Calculated properties

At the SevenNet-l3i5 (machine-learned potential) level, Nb6FePd (Pm-3) shows a volume of 17.2 Å³ per atom.
According to r2SCAN+SOC, a (100)-oriented surface of Zr$_2$AuAg intermetallic (I4/mmm, No. 139) (d$_{slab}$ = 10.6 Å) (remark: doubtful: it includes the strain energy of another functional's geometry) has a surface energy of 1.51 J/m².
At the HSE06 hybrid DFT level, a (110)-oriented surface of hafnium telluride Hf$_5$Te$_4$ (I4/m, No. 87) (d$_{slab}$ = 22.5 Å) (remark: doubtful: it includes the strain energy of another functional's geometry) shows a surface energy of 0.53 J/m².
At the AM05 level, a neutral sulfur monovacancy (next to 1 Hf, 1 Sn and 1 Zr) in ordered Hf$_{0.5}$Zr$_{0.5}$SnS$_4$ (C2/m, No. 12) (24-atom simulation cell, with respect to the elemental phases) (remark: doubtful: it includes the strain energy of another functional's geometry) shows a defect formation energy of 1.36 eV.
According to r2SCAN meta-GGA, neutral interstitial copper in lutetium copper zinc arsenide LuCuZnAs$_2$ (P3m1, No. 156) (30 atoms/cell) has a density of states within about 0.4 eV of the Fermi level of 0.160 states/eV per atom.
At the HSE06 hybrid DFT level, In2Ga2AsSb3 (P3m1) shows a theoretical gap between filled and empty levels of 0.000 eV.
According to DFT-LDA, a (110)-oriented surface of Ni$_3$InAl$_2$ intermetallic (P4/mmm, No. 123) (d$_{slab}$ = 6.2 Å) has a work function of 4.82 eV.
According to HSE06 hybrid DFT, a (10-10)-oriented surface of Mg$_3$Y$_3$Au$_2$Ga intermetallic (P-62m, No. 189) (d$_{slab}$ = 19.7 Å) has a theoretical band gap of 0.00 eV.
At the r2SCAN+SOC level, a vanadium atom occupying a molybdenum lattice site (site 3 of 3) in hafnium molybdenum nitride HfMoN$_2$ (P312, No. 149) (1 of 9 replaced) shows a density of states within about 0.4 eV of the Fermi level of 0.333 states/eV per atom.
At the rev-vdW-DF2 level, Al substituting for Zn in ScHf2Rh4Zn (R-3m) (1 in 4) shows a density of states within about 0.4 eV of the Fermi level of 0.597 states/eV per atom.
According to RS-DDH, ordered Mg$_{0.5}$Cd$_{0.25}$Zn$_{0.25}$Se (P3m1, No. 156) has a theoretical widest gap near the Fermi level of 2.600 eV and a theoretical gap between filled and empty levels of 2.600 eV.
According to DFT-LDA, a (10-10)-oriented surface of magnesium zinc oxide MgZn$_2$O$_3$ (P-3m1, No. 164) (d$_{slab}$ = 10.4 Å) has an ionization potential of 5.62 eV.